Simulation summary

Ag3PtGa3Ge2 (P-62m) | SCAN+rVV10 | calculated band gap: 0.00 eV
Ba5Se2S2Te (Immm) | M05 | calculated band gap: 3.78 eV